When Sr₂Mn(BO₃)₂ (C2/m, no. 12) is calculated with r2SCAN+U, the electron density of states mass is 0.60 m_e, the effective density of conduction states at 300 K is 1.2e+19 per cm³, the distance to the next conduction band of its spin is 0.52 eV, the hole density of states mass is 27 m_e, the effective density of valence states at 300 K is 3.5e+21 per cm³ and the distance to the next valence band of its spin is 0.47 eV.
When Dy₃Os (Pnma, no. 62) is calculated with r2SCAN, the elastic constant (C11) is 109 GPa, the elastic constant (C12) is 53.2 GPa, the elastic constant (C13) is 57.8 GPa, the elastic constant (C22) is 106 GPa, the elastic constant (C23) is 42.9 GPa and the elastic constant (C33) is 100 GPa.
We ran r2SCAN on Ca₂InAlS₅ (Cmc2₁, no. 36) and found that its volume is 21.6 Å³/atom.
When Sc₂PtSn (P2₁/m, no. 11) is calculated with r2SCAN, the elastic constant (C44) is 63.9 GPa, the elastic constant (C55) is 41.8 GPa, the elastic constant (C66) is 76.4 GPa, the elastic constant (C15) is 23.0 GPa, the elastic constant (C25) is 0.0 GPa and the elastic constant (C35) is -3.6 GPa.
When SrCaAsI (R3m, no. 160) is calculated with r2SCAN+rVV10, the mean Bader basin volume (Sr) is 20.6 Å³, the mean Bader basin volume (Ca) is 15.3 Å³, the mean Bader basin volume (As) is 44.7 Å³ and the mean Bader basin volume (I) is 50.9 Å³.
We ran r2SCAN+rVV10 on LiAt·H₂O (Pmma, no. 51) and found that its energy above hull is 0.0 meV/atom, its density is 4.79 g/cm³ and its formation energy with spin-orbit coupling is -1.103 eV/atom.
When K₄MnMo₃O₁₂ (P1̄, no. 2) is calculated with r2SCAN+U, the largest spin moment within a sphere is 4.10 μB.
When La₃IrAg (P1̄, no. 2) is calculated with r2SCAN, the states at the Fermi level per eV per atom of its element (La 5d) is 1.03, the states at the Fermi level per eV per atom of its element (La 4f) is 0.10, the states at the Fermi level per eV per atom of its element (Ir 5d) is 0.18 and the states at the Fermi level per eV per atom of its element (Ag 4d) is 0.054.
We ran r2SCAN+U+rVV10 on RbV₂Br₆ (C2/m, no. 12) and found that its magnetisation is 0.20 T and its spin polarisation at Fermi level is 100 %.
We ran r2SCAN on Ca₄Rh₇As₆ (Im3̄m, no. 229) and found that its elastic constant (C11) is 195 GPa, its elastic constant (C12) is 85.9 GPa and its elastic constant (C44) is 81.0 GPa.
When Zn₂CoAsO₆ (C2/c, no. 15) is calculated with r2SCAN+U, the distance to the next valence band is 0.05 eV.
We ran r2SCAN on SrCd3(CO3)4 (R32) and found that its energy above hull is 28 meV/atom, its cohesive energy is 5.20 eV/atom and its density is 4.45 g/cm³.
We ran r2SCAN on Sr₃Ag₂Ga₇ (R3̄m, no. 166) and found that its nearest neighbours (Ag–Ga) is 2.71 Å, its nearest neighbours (Ga–Ga) is 2.76 Å, its nearest neighbours (Sr–Ag) is 3.30 Å and its nearest neighbours (Sr–Ga) is 3.30 Å.
We ran r2SCAN on BiZn₂IrO₈ (Cmmm, no. 65) and found that its interband ε2 (0.5 eV) is 5.4, its interband ε2 (0.75 eV) is 6.1, its interband ε2 (1 eV) is 15, its interband ε2 (1.25 eV) is 13, its interband ε2 (1.5 eV) is 9.7 and its interband ε2 (2 eV) is 8.8.
We ran r2SCAN on BaIn₈ (I4/mmm, no. 139) and found that its resistivity times mean free path along worst axis is 20.5 ×10⁻¹⁶ Ω m².
We ran r2SCAN on ZrCrPt₆ (P4/mmm, no. 123) and found that its states at the Fermi level is 0.90 per eV per atom.
When CaYPd6 (P-6m2) is calculated with r2SCAN, the interband ε2 (3 eV) is 17 and the interband ε2 (5 eV) is 6.0.
When CaAgAuAl₂ (Imm2, no. 44) is calculated with r2SCAN, the plasma frequency is 6.21 eV, the rms Fermi velocity is 8.22 ×10⁵ m/s, the resistivity times mean free path is 11.0 ×10⁻¹⁶ Ω m², the lowest plasma frequency is 5.46 eV, the highest plasma frequency is 6.78 eV and the resistivity times mean free path along best axis is 9.47 ×10⁻¹⁶ Ω m².
We ran r2SCAN on CaYPtAu (Amm2) and found that its mean Bader charge (Ca) is 1.39 e, its mean Bader charge (Y) is 1.75 e, its mean Bader charge (Pt) is -1.72 e and its mean Bader charge (Au) is -1.41 e.
When LiCo5Se8 (F-43m) is calculated with r2SCAN, the field gradient Vzz (Li) is 0.00 ×10²¹ V/m².
When Ba₂CoB₆O₁₂ (R3̄, no. 148) is calculated with r2SCAN+U, the other spins edge below the valence band top is 0.36 eV and the other spins edge above the conduction band bottom is 0.99 eV.
When CrRh4ZnGa2 (P4/mmm) is calculated with r2SCAN, the mean Bader charge (Cr) is 1.00 e, the mean Bader charge (Rh) is -0.66 e, the mean Bader charge (Zn) is 0.50 e and the mean Bader charge (Ga) is 0.58 e.
We ran r2SCAN+U+rVV10 shifted to the HSE06 gap on FeGaCl₆ (Cm, no. 8) and found that its refractive index at 589 nm (along b) is 1.72, its refractive index at 589 nm (at 57° from c) is 1.84 and its refractive index at 589 nm (at 22° from a) is 1.91.
We ran r2SCAN on Sc₂Ni₄P₃ (P6̄2m, no. 189) and found that its electrons per atom (filled shells, Sc 3d) is 2.0, its band centre from the Fermi level (filled shells, Sc 3d) is -2.81 eV, its electrons per atom (filled shells, Ni 3d) is 8.9, its band centre from the Fermi level (filled shells, Ni 3d) is -2.46 eV, its electrons per atom (filled shells, P 3p) is 4.0 and its band centre from the Fermi level (filled shells, P 3p) is -4.94 eV.